1. (110) Y₃Te₂Se surface (I4/mmm, tetragonal), 11.8 Å thick film: HISS work function φ 2.97 eV
2. (110) Nb₂CN surface (Cmc2₁, orthorhombic), 12.4 Å thick film: HSE12s DOS within ~0.2 eV of EF 0.344 states/eV per atom
3. VGe2O6 (C2/c), (001) surface, 5.2 Å film: DFT-HSE06 (remark: doubtful: it includes the strain energy of another functional's geometry) surface energy σ 1.30 J/m2
4. LaScPt2Ge2 (P-3m1), (10-10) surface, 3.8 Å film: vdW-DF-C09 (remark: doubtful: it includes the strain energy of another functional's geometry) surface energy σ 1.94 J/m2